formula	space group	functional	remark	enthalpy of formation [eV atom⁻¹]
MgBe2Se3	Cc	AM05	doubtful: it includes the strain energy of another functional's geometry	-0.86
Nb3Si5C8	P3m1, no. 156	HSE06	doubtful: it includes the strain energy of another functional's geometry	0.03
CoNiSi	Pnma	HSE06	doubtful: it includes the strain energy of another functional's geometry	-0.26
Pt3Sn4	C2/m, no. 12	optB88-vdW	doubtful: it includes the strain energy of another functional's geometry	-0.29
TiW2NbSe8	P-6m2, no. 187	HSE06	doubtful: it includes the strain energy of another functional's geometry	-0.83
La2HfZrPt2	Ibam, no. 72	PBEsol	-	-0.79
Fe9Se7S	F-43m	SOGGA	doubtful: it includes the strain energy of another functional's geometry	-0.23
IrRhNi2Al4	P4/mmm, no. 123	PBEsol	-	-0.83
K2MnH6	Fm-3m	HSE06	-	-0.14
Cu4Hg2PbGeS6Se2	Cm	N12	doubtful: it includes the strain energy of another functional's geometry	-0.18
Rh4PtAl5	P4/mmm, no. 123	WC	doubtful: it includes the strain energy of another functional's geometry	-1.03
TaW4Mo	P21/m, no. 11	r2SCAN	-	-0.08
Ti3Ge2	P4/mbm, no. 127	PBEsol	-	-0.73
TbTiSi	P4/nmm	MACE-MPA-0 (machine-learned potential)	-	-0.67
LaYAgCu	P4mm, no. 99	r2SCAN+SOC	doubtful: it includes the strain energy of another functional's geometry	-0.24
SiTeI	C2/m	optB86b-vdW	doubtful: it includes the strain energy of another functional's geometry	-0.29
Ba2SnP2	P21/c, no. 14	r2SCAN	-	-1.00
FePd2SeS	Ima2, no. 46	HSE06	doubtful: it includes the strain energy of another functional's geometry	-0.09
La4Zn4SiGe3	Imm2, no. 44	r2SCAN	-	-0.78
VPt4	I4/m, no. 87	r2SCAN+SOC	doubtful: it includes the strain energy of another functional's geometry	-0.38
Cs2K2Ta3BiO12	Fmmm, no. 69	MACE-MPA-0 (machine-learned potential)	-	-2.29
MgCd2STe2	P3m1, no. 156	PBEsol	-	-0.58
Al4N2AsP	Cc	PBEsol	-	-0.71
Ag4Sc4CdIn3Al4	Immm	r2SCAN	-	-0.31